DFT results

formula & space group & case & method & result \\
\hline
monoclinic AgC3N3Rb2S3 (001) surface & P21/c & S termination above Ag & DFT (r2SCAN) & E_surf 0.15 J m-2 \\
orthorhombic Bi3GaS6 & Cmc21 & silicon-on-gallium substitution, growth conditions giving the lowest defect formation energy & r2SCAN+rVV10 with HSE06 band edges & formation energy with the Fermi level at midgap -0.33 eV \\